DFT results

DFT (PBE) predicts that monoclinic Mn5Ga3Al2 in C2/m, no. 12 (AFM, alternating (010) planes) has a density ρ of 6.532 g/cc and a ⟨dNN⟩ of 2.662 angstrom. rev-vdW-DF2 gives Ge4SSe3 in Pmc21 (-3% uniaxial strain along [100], other dimensions held) a hole conductivity effective mass (directional harmonic mean) of 0.315 m0, a strain energy of 6.344 meV per atom and a σ_uniaxial (tensile > 0) of -2.951 GPa.